First-principles data

Li2CdNiF6 (R3)
functional: r²SCAN+U shifted to the HSE06 gap
ordinary refractive index at 589 nm: 1.52
refractive index nc at 589 nm: 1.51

Na3Bi2MnS6 (C2/m)
functional: r²SCAN shifted to the HSE06 gap
principal index of refraction at λ = 589 nm with vibration direction 30° from c: 2.78
RI at 589 nm (along b): 3.10
n(589 nm) at 11° from the a axis: 3.37

NdNbO4 (C2/c)
functional: r²SCAN shifted to the HSE06 gap
RI at 589 nm (along b): 2.07
589 nm index of refraction with vibration direction approximately normal to (100): 2.11
principal index of refraction at λ = 589 nm with vibration direction 7° from c: 2.18

K₂Ce₂VS₆ (C2/m)
functional: r²SCAN+rVV10 shifted to the HSE06 gap
n(589 nm, E ⊥ ab): 2.47
RI at 589 nm (along b): 3.06
na(589 nm): 3.19

CeAlH6 (R-3m)
functional: r²SCAN shifted to the HSE06 gap
ordinary refractive index at 589 nm: 2.17
refractive index nc at 589 nm: 2.20

RbNdTe₄ (P4/nbm)
functional: r²SCAN+rVV10 shifted to the HSE06 gap
ordinary refractive index at 589 nm: 4.57
refractive index nc at 589 nm: 2.69

CaSe₂ (I4/mcm)
functional: r²SCAN shifted to the HSE06 gap
ordinary refractive index at 589 nm: 3.09
refractive index nc at 589 nm: 2.37

AuSe6Br2 (P-1)
functional: r²SCAN+rVV10 shifted to the HSE06 gap
n(589 nm) at 26° from the a axis: 2.49
principal index of refraction at λ = 589 nm with vibration direction 28° from c: 2.98
real part of the refractive index at 589 nm with the electric field 40° off the b axis: 3.29